Computed values

Formula; Space group; Method; Result; measured
AlAsSZn; R3m; DFT (r2SCAN); "phonon frequency ω of the mode with the highest Raman intensity 226 cm⁻¹; percentage share of the strongest Raman line in the spectrum's area 32; absolute Raman scattering efficiency of the strongest line 200 ×10⁻⁹ per cm per sr; Raman scattering efficiency dS/dΩ summed over all modes 640 ×10⁻⁹ per cm per sr; mean optical dielectric constant 6.76"; -
antifluorite Mg2Sn; Fm-3m; DFT (r2SCAN); "phonon frequency ω of the mode with the highest Raman intensity 225 cm⁻¹; mean optical dielectric constant 15.19"; electronic permittivity = 15.5